First-principles data

TlZnSbBr6 (space group P312), in the TlCdSbBr6 lattice | DFT (LDA) (remark: doubtful) | effective mass of electrons: 0.64 m_0